PBEsol predicts that C15 HfZn2 in No. 227 has an incompressibility of 125 GPa.

r²SCAN predicts that trigonal Hf3Mo3C2N4 in No. 156 has a density of states within about 0.4 eV of the Fermi energy of 0.406 states/eV per atom.

HSE06@PBE gives orthorhombic GeHfO4 in No. 65 (-2.4% [001] uniaxial strain, lateral dimensions fixed) a calculated Eg of 3.38 eV.

PBE predicts that AlIn2GaO6 in R3 has a mass density of 6.353 g cm⁻³, an average nearest-neighbor distance of 1.976 angstrom, an a of 5.265 angstrom, a c-axis lattice parameter of 13.80 angstrom and an average distance from the Al site to its 6 nearest neighbors of 1.964 angstrom.

rev-vdW-DF2 gives CoZrH3 in Cmcm (spins ferromagnetic) a density of states within about 0.2 eV of the Fermi energy of 0.500 states/eV per atom and a spin polarization near the Fermi level of 0.28 %.

MACE-MPA-0 (machine-learned potential) gives TiHf2C2N in I4mm (-1.5% uniaxial strain along [110]) a strain energy Es of 4.352 meV/atom and a uniaxial stress σ (positive in tension) of -8.192 GPa.

SevenNet-l3i5 (machine-learned potential) gives ScInGa2O6 in R3 (+0.8% biaxial strain in the (0001) plane) an atomic volume of 11.4 Å³ per atom.

PBEsol predicts that trigonal ordered CdS0.5Se0.5 in No. 156 (-1.5% isotropic strain within the (0001) plane) has a wavenumber of the lowest-lying optical phonon at the Brillouin zone centre (negative if imaginary) of 35.45 cm⁻¹.

CHGNet 0.3.0 (machine-learned potential) gives tetragonal IrCoAl2 in No. 123 (under uniaxial strain of +1.6% in the [100] direction) an atomic volume of 12.8 Å³ per atom.

GFN1-xTB (tight binding) predicts that trigonal In5GaP6 in No. 156 has an incompressibility of 69 GPa.

PBE predicts that SrCaV2O6 in P4/mmm has a density of states within about 0.2 eV of the Fermi energy of 0.325 states/eV per atom and a spin polarization near the Fermi level of 11.59 %.

HSE06@PBE gives tetragonal Cs2PtCl4 in No. 123 a calculated Eg of 3.62 eV.

PBE gives tetragonal Ba2Pd4PAs3 in No. 99 an a of 4.376 angstrom, a c-axis lattice parameter of 11.69 angstrom, a mass density of 7.091 g cm⁻³ and an average nearest-neighbor distance of 2.710 angstrom.

PBE+D3(BJ) gives monoclinic Mo4Se4TeS3 in No. 8 a hole effective mass mh* harmonically averaged over directions of 0.977 m₀.

PBEsol predicts that CrTiCN in Cm has a magnetic moment per atom of 0.00 μB per atom.

GW (G0W0 from PBE) gives TiSiO4 in Cmmm a calculated lowest direct band-gap energy E_dir of 2.704 eV.